VY2SbO8 (No. 119), on the lattice of Y2VAsO8 by r²SCAN → average nearest-neighbor distance ⟨dNN⟩ 1.849 Å, average distance from the Sb site to its 4 nearest neighbors 1.843 Å
SiGe5P6 (No. 8) by r2SCAN+D3(BJ) → electronic density of states near the Fermi level (within about 0.4 eV) 0.037 states/eV per atom, highest Gamma-point phonon wavenumber of the calculated cell 481.0 cm-1, energy relative to the composition-weighted average of SiP and GeP in their R-3m forms 1.673 meV/atom
CuScTe2 (No. 160) by AM05 (remark: doubtful: it includes the strain energy of another functional's geometry) → enthalpy of formation -0.76 eV atom⁻¹
ordered Si0.5Sn0.25Ge0.25 (No. 9), +2% uniaxial strain along [001] by GGA-PBEsol → elastic strain energy 3.474 meV/atom, uniaxial stress (tension positive) 2.340 GPa
GaSc3LaN5 (No. 160) by r²SCAN → electron effective mass 0.37 m0
Cu2SiO4 (No. 122), -0.8% biaxial strain in the (001) plane by r²SCAN → length of lattice vector a 6.982 Å, crystallographic density Dx 4.633 g cm⁻³, average nearest-neighbor distance ⟨dNN⟩ 1.716 Å, distance from silicon to the closest atom in its first coordination shell 1.632 Å, largest Si–ligand distance in the first coordination shell 1.632 Å
InSn (Pm-3m) by HSE → calculated band-gap energy 0.00 eV; vs measured: InSn (phase not stated): band gap 0 eV (a metal, no gap)
MgHg3RhNi (C2/m) by GGA-PBEsol → crystallographic density Dx 11.13 g cm⁻³, average nearest-neighbor distance ⟨dNN⟩ 2.644 Å, length of lattice vector a 5.772 Å, lattice parameter b 9.072 Å, lattice parameter c 5.245 Å, conventional-cell β 121.2 °